According to PET-MAD-S 1.6 (machine-learned potential), BaGa2 (I41/amd) (remark: doubtful: the cell is unstable against strain in DFT) has a Hill shear modulus of 18.78 GPa, an E_VRH of 48.09 GPa, an elastic stiffness coefficient c11 of 48.36 GPa, an elastic stiffness coefficient c12 of 38.74 GPa, an elastic stiffness coefficient c13 of 18.47 GPa and an elastic stiffness coefficient c33 of 81.49 GPa.
According to GGA-PBEsol, CrAuO2 (Cmcm, orthorhombic) has a Hill shear modulus of 54.18 GPa, an E_VRH of 147.7 GPa, a maximum zone-centre vibrational frequency of the computational cell of 644.0 cm-1, a maximum spin magnetic moment on a single atom of 2.401 μB, a Voigt-Reuss-Hill Poisson ratio ν_VRH of 0.363 and a polycrystalline P-wave velocity of 4.999 km/s.